{"compound": "SnO2 (stannic oxide)", "space_group": "P63/mmc", "method": "MACE-MPA-0 (machine-learned potential)", "formation enthalpy [eV/atom]": -1.36, "experimental value": "SnO2 (tetragonal, P42/mnm): formation enthalpy = -577.63 kJ/mol, or -1.9956 eV/atom (298 K)"}
{"compound": "Hf6Zr2N", "space_group": "Fm-3m", "method": "MACE-MPA-0 (machine-learned potential)", "formation enthalpy [eV/atom]": -0.38}
{"compound": "vanadium tungsten oxide (V6WO12)", "space_group": "R-3", "method": "PBEsol", "formation enthalpy [eV/atom]": -2.23}
{"compound": "LaYCrN4", "space_group": "P21/m", "method": "PBEsol", "formation enthalpy [eV/atom]": -1.28}
{"compound": "α-Sr3P2O8", "space_group": "R-3m", "method": "optB88-vdW", "remark": "doubtful: it includes the strain energy of another functional's geometry", "formation enthalpy [eV/atom]": -3.16, "experimental value": "formation enthalpy = -980 kcal/mol (298 K)"}
{"compound": "yttrium tungsten nitride (YWN3)", "space_group": "Cmcm", "method": "r2SCAN+rVV10+SOC", "remark": "doubtful: it includes the strain energy of another functional's geometry", "formation enthalpy [eV/atom]": -1.24}
{"compound": "manganese aluminum oxide (Mn2AlO6)", "space_group": "P-31m", "method": "HSE06", "remark": "doubtful: it includes the strain energy of another functional's geometry", "formation enthalpy [eV/atom]": -1.76}
{"compound": "Ni5Pd3Au6Al2 intermetallic", "space_group": "C2", "method": "PBEsol", "formation enthalpy [eV/atom]": -0.22}
{"compound": "cesium indium bromide (Cs2InBr5)", "space_group": "I4mm", "method": "PBEsol", "formation enthalpy [eV/atom]": -1.50}
{"compound": "MnP-type PdSn", "method": "PBEsol", "formation enthalpy [eV/atom]": -0.58}
{"compound": "RbMnBr3 (rubidium manganese bromide)", "space_group": "P63/mmc", "method": "r2SCAN+rVV10", "remark": "not the ground state", "formation enthalpy [eV/atom]": -1.76}
{"compound": "HfZr2Co", "space_group": "Cmc21", "method": "r2SCAN+rVV10", "formation enthalpy [eV/atom]": -0.15}
{"compound": "HfSeTe", "space_group": "P-3m1", "method": "LDA", "remark": "doubtful: it includes the strain energy of another functional's geometry", "formation enthalpy [eV/atom]": -1.05}
{"compound": "Sc6O5", "space_group": "C2/m", "method": "PBEsol", "formation enthalpy [eV/atom]": -2.80}
{"compound": "rubidium sodium copper phosphide (RbNaCuP)", "space_group": "P21/m", "method": "HSE06", "formation enthalpy [eV/atom]": -0.37}
{"compound": "Sr6GeO8", "space_group": "Fm-3m", "method": "HSE06", "formation enthalpy [eV/atom]": -2.54}
{"compound": "Br4ICl3", "space_group": "Imm2", "method": "rev-vdW-DF2", "formation enthalpy [eV/atom]": -0.35}
{"compound": "calcium platinum germanide (CaPtGe)", "space_group": "Imm2", "method": "HSE06", "remark": "doubtful: it includes the strain energy of another functional's geometry", "formation enthalpy [eV/atom]": -0.97}
{"compound": "lanthanum cobalt aluminum silicide (La3CoAl3Si2)", "space_group": "P-62m", "method": "HSE06", "remark": "doubtful: it includes the strain energy of another functional's geometry", "formation enthalpy [eV/atom]": -0.59}
{"compound": "WCr4 intermetallic", "space_group": "I4/m", "method": "PBEsol", "formation enthalpy [eV/atom]": 0.06}
{"compound": "Ba2FeCu3Ga10", "space_group": "Cm", "method": "PET-OMat-S (machine-learned potential)", "formation enthalpy [eV/atom]": -0.26}
{"compound": "WMoGe2Si2", "space_group": "P4/mmm", "method": "HSE06", "remark": "doubtful: it includes the strain energy of another functional's geometry", "formation enthalpy [eV/atom]": -0.25}
{"compound": "La3Cu2Sn2", "space_group": "Immm", "method": "r2SCAN+D3(BJ)-ATM", "remark": "doubtful: it includes the strain energy of another functional's geometry", "formation enthalpy [eV/atom]": -0.60}
{"compound": "zirconium niobium telluride (Zr3NbTe8)", "space_group": "R-3m", "method": "PET-OMat-S (machine-learned potential)", "remark": "doubtful: it includes the strain energy of another functional's geometry", "formation enthalpy [eV/atom]": -0.76}
{"compound": "barium silver fluoride (BaAgF6)", "space_group": "C2/m", "method": "PBEsol", "formation enthalpy [eV/atom]": -2.05}
{"compound": "cesium copper bromide (Cs4CuBr3)", "space_group": "Cmmm", "method": "PBEsol", "formation enthalpy [eV/atom]": -1.26}
{"compound": "Mg2Co2Ge", "space_group": "P4/mbm", "method": "r2SCAN", "formation enthalpy [eV/atom]": -0.03}
{"compound": "barium gold aluminum germanide (BaAuAl2Ge)", "space_group": "I4mm", "method": "PBEsol", "formation enthalpy [eV/atom]": -0.60}
{"compound": "Sc2ZrTaNi8Ga4", "space_group": "Imm2", "method": "BEEF-vdW", "remark": "doubtful: it includes the strain energy of another functional's geometry", "formation enthalpy [eV/atom]": -0.50}
{"compound": "Cd2HfTiO6", "space_group": "R3", "method": "HSE06", "formation enthalpy [eV/atom]": -2.54}
{"compound": "CuInSn2 intermetallic", "space_group": "P4/mmm", "method": "PBEsol", "formation enthalpy [eV/atom]": 0.05}
{"compound": "Pd6NiAl2 intermetallic", "space_group": "Fmmm", "method": "rev-vdW-DF2", "remark": "doubtful: it includes the strain energy of another functional's geometry", "formation enthalpy [eV/atom]": -0.56}